Simulation summary

Task: estimate the r2SCAN+rVV10 result for Ir/Ir(111), single adatom at a B-type step with alternating Ir and Si edge atoms (remark: this method missed its lab check on metal adatoms; the program warned about an electronic state; the added element's arrangement is assumed; one such structure, met by chance).
Answer: adsorption energy of the atom from vacuum, after it has incorporated into or reconstructed the surface -6.937 eV

Q: What does HSE06-D3(BJ)//r2SCAN+rVV10 give for the reaction O-[C3H9Si]* + Hf(MeCp)2Me2 → O-Hf(MeCp)2Me* + [C3H9Si]Me (Hf(MeCp)2Me2 = dimethylbis(methylcyclopentadienyl)hafnium) at a full inhibitor layer of (dimethylamino)trimethylsilane (bound by SiMe3(NMe2) + H* → SiC3H9* + C2H7N; 2.8 per nm²), less one molecule per cell, on amorphous SiO2 with 4.1 OH per nm² (1.45 nm² cell) (remark: not checked against measurements; a higher saddle may lie on the way; from a constrained structure, not a true saddle; one patch of a glass that a learned potential made; the slab has a lower form)?
A: The E$_{TS}$ relative to the separated reactants is 2.56 eV and the reaction barrier from the adsorbed state is 3.51 eV.

Task: estimate the rev-vdW-DF2 result for AlH$_3$F adsorbed on the Al/Ir termination of IrAl(110) (remark: this method missed its lab check).
Answer: formation energy w.r.t. Al(s) + HF(g) + H$_2$(g) -4.16 eV

Q: What does r2SCAN on r2SCAN+rVV10 geometries give for an O atom (bonded to H and C) of intact adsorbed acetic acid on bare Ge(100), with buckled dimers (p(2×2)) (coverage 0.78 per nm²)?
A: The ground-state Bader charge of O is -1.20 e.

Task: estimate the harmonic transition-state theory on RPBE//rev-vdW-DF2 result for scission of surface-bound H$_2$ to 2 surface-bound H atoms on the Al/Ni termination of NiAl(110) (remark: DFT didn't follow the whole path).
Answer: log10(k$_f$/s⁻¹) at 200 °C 6.9, log10(k$_f$/s⁻¹) at 300 °C 7.5, log10(k$_f$/s⁻¹) at 400 °C 7.9, log₁₀(k_−1/s⁻¹), reverse step, per site with θ = 1 for each reacting adsorbate, T = 300 °C 7.3 and base-10 logarithm of the reactive sticking coefficient at 300 °C -4.6

Task: estimate the r2SCAN+rVV10//rev-vdW-DF2 result for the reaction cyclo[C(CH2CH3)CH2CH2CHCH]* → EtCpH* + H* on Al-terminated RuAl(100) (EtCpH: 1-ethylcyclopentadiene) (remark: not checked against measurements).
Answer: reaction energy E$_{rxn}$, non-interacting separate adsorbates 0.41 eV

Q: What does r²SCAN give for an In atom (bonded to 5 O at 2.10 to 2.17 Å) in low-density a-InGaZnO$_4$ model with ρ = 5.53 g·cm⁻³ (sample 2, generated by quenching, no defect introduced) (remark: such values missed their lab check, which had only other elements; a learned potential made the glass; the sign means little, as η is near 1)?
A: The ¹¹⁵In NMR quadrupolar coupling parameter C_Q is 218 MHz and the EFG tensor asymmetry is 0.91.

Q: What does r2SCAN+rVV10 give for the reaction MoCl5 → MoCl4* + Cl* on hydroxylated monoclinic ZrO2(-111), with 4.5 bridging OH per nm² (1.33 nm² cell) (remark: an unconfirmed saddle; other bonds change too; the saddle may be that of another motion)?
A: The Bader net atomic charge of the reacting Zr at the saddle point is 2.66 e, the Bader net atomic charge of the reacting O at the saddle point is -0.95 e, the Bader net atomic charge of the reacting Mo at the saddle point is 2.23 e and the Bader net atomic charge of the reacting Cl at the saddle point is -0.73 e.

Task: estimate the LC-ωPBE-D3(BJ)/SMD//B3LYP-D4 result for aqueous Si-N bond scission in Si(NH$_2$)$_3$-NH$_2$ (a cluster representing silicon nitride) by HF in the presence of H$_3$O⁺ (3 extra explicit H2O, [preassociated etchant] = 1 M, associative mechanism) (remark: this method missed its lab check).
Answer: free energy of the product complex with respect to the isolated reactants at 25 °C -213.1 kJ/mol

Q: What does harmonic transition-state theory on r2SCAN+rVV10//rev-vdW-DF2 give for the reaction CH$_3$CH(CH$_2$)NCHCNC(CH$_2$)CH$_2$* + O* → CH$_3$CH(CH)NCHCNC(CH$_2$)CH$_2$* + OH* on the Ni(111) surface (remark: the same calculation in rev-vdW-DF2 missed its lab check on barriers; its magnetic state may differ from rev-vdW-DF2's)?
A: The log10 of the forward rate constant in s⁻¹ at 200 °C, per site at unit coverages is 4.4, the log10 of the forward rate constant in s⁻¹ at 300 °C, per site at unit coverages is 6.0, the log10 of the forward rate constant in s⁻¹ at 400 °C, per site at unit coverages is 7.1 and the log₁₀(k_−1/s⁻¹), reverse step, per site with θ = 1 for each reacting adsorbate, T = 300 °C is 4.6.

Q: What does HSE give for the vacancy-B pair (VC–BC) in 4H-carborundum (4H polytype, charge 0, spin 1/2, on the quasi-cubic site of C and the quasi-cubic site of C, about C1 symmetry, nucleus: C with 4 Si at 1.87 to 1.88 Å, 4.87 Å from the atom with the most spin)?
A: The isotropic ¹³C hyperfine coupling constant is 21.5 MHz, the b(¹³C) (where A∥ = a + 2b) is 3.52 MHz, the integrated spin magnetization in the atom's Voronoi volume is 0.037 electrons, the s-orbital spin population in the atom's PAW sphere is 0.003 electrons and the p-projected spin magnetization within the atom's PAW sphere is 0.017 electrons.

Task: estimate the ωB97X-D3(BJ) result for gaseous GeMe2(iPr) (name: isopropyldimethylgermanium).
Answer: charge on the Ge atom from Hirshfeld population analysis (HPA) 0.27 e, Hirshfeld group charge of each methyl ligand -0.10 e, Hirshfeld (stockholder) charge of the propan-2-yl group -0.08 e, Hirshfeld spin density on Ge 0.73, Hirshfeld fragment spin population per methyl ligand 0.08 and Hirshfeld spin population on the isopropyl ligand 0.10

Task: estimate the HSE06 (partly with r2SCAN force constants) + T-matrix and Boltzmann transport result for interstitial Na in diamond cubic Si (space group Fd-3m) (charge +1, no free-carrier scattering, 1e20 defects/cm³, 300 K, relaxation-time approximation) (remark: the same calculation in r2SCAN missed its lab check on dopants that give free carriers).
Answer: phonon frequency at 50% thermal conductivity accumulation 1.9 THz and phonon mean free path at 50% cumulative thermal conductivity 1300 nm

Task: estimate the r2SCAN+rVV10//rev-vdW-DF2 result for SiHCl adsorbed on Si/Ti-terminated Ti5Si3(0001) (remark: the same calculation in rev-vdW-DF2 missed its lab check; run without spin, with rev-vdW-DF2's change with spin added; the program warned about an electronic state).
Answer: formation energy referenced to gas-phase SiH$_4$, HCl and H$_2$ -2.66 eV

Q: What does GGA-PBEsol give for the band of the As-H stretch of AsH bonded to As and two Ga (4 modes per cell) on GaAs(100)-(2×2), ending in As dimers with one H each (1.3 nm² supercell)?
A: The mean internuclear distance r of the bonds taking part in the stretch is 1.525 Å.

Q: What does HSE give for a •N=Si2 center near the interface of Si$_4$O$_5$N$_2$ on Si(001) (3.7 Å into the a-Si$_4$O$_5$N$_2$ from interface 2) (remark: one site in one model)?
A: The spin-only total magnetic moment of the supercell, charge state -1 is 0.00 μB, the nearest-neighbour distance of the N atom (N–Si), q = -1 is 1.63 Å and the q$_{IAO}$(N), charge state -1 is -1.20 e.

Q: What does r²SCAN give for Sn_Ta substitutional defect in amorphous TaC (averaged over the different sites) (remark: not checked against measurements; a learned potential made the glass; some hops don't start from their lowest state; sites were chosen for an easy hop of the host's atom)?
A: The solute–vacancy binding energy for an adjacent Ta vacancy (positive = attraction) is 0.88 eV.

Q: What does GGA-PBEsol give for a substitutional Sc impurity at the Ga site (ScGa) in wurtzite gallium mononitride (uncharged) (remark: from a small supercell, whose images affect the defect strongly)?
A: The interatomic separation r(Sc-N) for the 3 N atoms closest to Sc is 2.04 Å, the stretching force constant between scandium and each of its 3 nearest nitrogen atoms is 10.2 eV/Å², the 4th shortest Sc–N interatomic distance is 2.06 Å and the k$_{stretch}$(Sc–N) for the 4th nearest N is 9.0 eV/Å².

Q: What does RPBE give for diffusion of the Si vacancy along the (114)[1-10] symmetric tilt grain boundary in C11b WSi2 (remark: not checked against measurements)?
A: The defect segregation energy, E$_{seg}$, from the WSi$_2$ bulk to the boundary (negative for attraction) is -1.89 eV.

Task: estimate the r2SCAN+rVV10 result for the rearranged bare (0001) surface of β-Si$_3$N$_4$ after fluorine replaces 5.3 nitrogen atoms per square nanometer in a ratio of 3 F to one N (surface unit cell of 1.50 nm²) (remark: a rebuilt layer, which a real surface needn't reach; from a provisional projection).
Answer: mean ICOHP per F-Si bond, added F with 1 Si neighbors -9.13 eV and mean ICOBI per F–Si bond, added F with 1 Si neighbors 0.68

Task: estimate the LAK on r2SCAN geometries result for the 30° Shockley partial dislocation on the basal plane in indium mononitride (space group P6$_3$mc) (Burgers vector 1/3⟨1-100⟩, line along ⟨11-20⟩, glide plane (0001), core structure: glide set, unreconstructed, dipole array with cores 17 Å apart) (remark: the same calculation in HSE06 missed its lab check; the cell has little or no gap, so it may not be converged; bands overlap or are partly filled).
Answer: topmost filled level over both cores, measured from the top of the bulk valence band, at a bulk gap of 0.23 eV 0.88 eV and lowest empty electronic level of the two cores, referenced to the bulk E$_v$ (E$_g$,bulk = 0.23 eV) 0.94 eV

Q: What does ωB97X-D3(BJ) give for gaseous AlMe2(NEt2) (name: (diethylamido)dimethylaluminium)?
A: The distance from the aluminum centre to a ligand carbon atom is 1.955 Å, the Al–N distance is 1.780 Å, the C–Al–C angle is 124 deg and the ∠C–Al–N is 118 deg.

Task: estimate the PBEsol + Boltzmann transport with a constant relaxation time result for LaAuSb2 (space group P4/nmm) (r2SCAN structure) (remark: the same calculation in r2SCAN missed its lab check on Hall coefficients for a constant mean free path; without dispersion, so weakly bound layers or chains may lie too far apart; the mean Hall coefficient's sign depends on the scattering that is assumed; so anisotropic that a polycrystal's value can lie far from the mean).
Answer: ordinary Hall coefficient R$_0$ at 295 K in a weak field parallel to a (negative for electron-like carriers) -11.2 ×10⁻¹⁰ m³/C, ordinary part of the weak-field Hall coefficient at 295 K for H//c (R$_H$ < 0 if electron-like) 0.506 ×10⁻¹⁰ m³/C and orientation-averaged normal Hall coefficient at 295 K (low field, negative for n-type conduction) -7.27 ×10⁻¹⁰ m³/C

Task: estimate the r²SCAN result for a Ga atom (neighbours O at 1.86, 1.86 and 1.87 Å; H at 1.60 Å; nearest metal Zn at 2.84 Å; 1.6 Å from the defect) at an O vacancy holding two H (charge +1; as one H on metal and a hydroxyl; the missing O was bonded to 2 Ga and 2 Zn; nearest metals Zn at 1.7 Å, Ga at 1.9 Å, Ga at 2.3 Å, Zn at 2.5 Å and Ga at 3.4 Å) in amorphous In-Ga-Zn-O (In:Ga:Zn = 1:3:2) (remark: a learned potential made the glass; it may ionize in a larger cell; this form is never the stable one in HSE06).
Answer: s-orbital spin population in the atom's PAW sphere 0.025 electrons, p-projected spin density integrated over the atomic PAW sphere 0.025 electrons and on-site d spin population (PAW sphere) 0.003 electrons

Task: estimate the optB88-vdW//rev-vdW-DF2 result for SiCl$_2$OCH$_3$_ads → SiClOCH$_3$_ads + Cl_ads on silicon-terminated TaSi$_2$(10$\bar{1}$2) (remark: not checked against measurements).
Answer: reaction energy E$_{rxn}$, non-interacting separate adsorbates 0.15 eV

Task: estimate the r2SCAN-D4/SMD//B3LYP-D4 with no outer waters and a literature proton hydration energy result for the aqueous speciation reaction [CrO$_2$(OH)$_2$] + Cl⁻ + H⁺ = [CrO$_2$Cl(OH)] + H$_2$O (remark: not checked against measurements, and ωB97M-V/SMD's mean absolute error on binding constants is 8.1 log units).
Answer: log10(K$_{eq}$) at T = 25 °C 3.3

Task: estimate the TASK result for a Zn vacancy near the interface of amorphous HfO$_2$ on amorphous InGaZn$_4$O$_7$ (2.2 Å into the a-InGaZn$_4$O$_7$ from interface 1) (remark: one site in one model; the glass itself may hold the carrier; the defect moves or rebonds away from this site; includes a wider rearrangement of the stack; the same calculation in HSE06 missed its lab check).
Answer: trap energy E$_T$ − E$_V$ for the +2/-2 transition, with respect to the a-InGaZn$_4$O$_7$ valence band 0.26 eV and trap energy E$_T$ − E$_V$ for the +1/-2 transition, with respect to the a-InGaZn$_4$O$_7$ valence band 0.38 eV

Q: What does r2SCAN+rVV10 give for zinc blende GaN with Be on 2.08% of the cation sites and O on 2.08% of the anion sites (stress-free, one quasi-random Ga47BeN47O cell) (remark: not checked against measurements)?
A: The relative energy with respect to the wurtzite phase is 13.4 meV per formula unit.

Q: What does DD-RSH-CAM give for a substitutional Ga impurity at the Sc site (GaSc) in cubic scandium(III) oxide (lattice site of multiplicity 8 and Wyckoff letter a, bonded to 6 O, bond lengths averaging 2.12 Å) (remark: this charge state isn't settled)?
A: The nearest-neighbor Ga-O distance (charge state -2) is 2.37 Å and the off-center distance of the Ga dopant, charge state -2 is 0.26 Å.

Q: What does rev-vdW-DF2 give for adsorbed cyclo-C(CH$_2$CH$_3$)CH$_2$CH$_2$CH$_2$CH$_2$CH on the (111) surface of molybdenum (remark: this method missed its lab check on binding energies)?
A: The Gibbs adsorption energy within the harmonic approximation at 200 °C and 10 Pa is -0.13 eV, the Gibbs adsorption energy within the harmonic approximation at 300 °C and 10 Pa is 0.17 eV and the Gibbs adsorption energy within the harmonic approximation at 400 °C and 10 Pa is 0.46 eV.

Q: What does GGA-PBEsol give for the W–vacancy pair (VCu–WCu) in copper (space group Fm$\bar{3}$m) (in the lowest-lying minimum on its diffusion path) (remark: a rival form or path lies close; this method missed its lab check)?
A: The lowest eigenvalue of the elastic dipole tensor (positive for lattice expansion) is 1.4 eV, the intermediate principal elastic dipole component (sign convention: positive = expansive) is 1.4 eV and the largest principal value of the elastic dipole tensor (positive for lattice expansion) is 1.9 eV.

Q: What does ωB97M-V/SMD//B3LYP-D4 give for the intermediate in the aqueous cleavage of the Si-O bond of Si(OH)3-OZr(OH)3 (a cluster model of a silicate of Zr) by F⁻ (3 further explicit waters, etchant at 1 mol/L, associative path; at this point: adduct)?
A: The Si-O WBO (bond to leaving group) is 0.48, the central Si atomic charge (IAO) is 1.90 e, the partial charge on the leaving oxygen from intrinsic atomic orbital analysis is -0.85 e and the WBI of the newly formed Si–F bond is 0.48.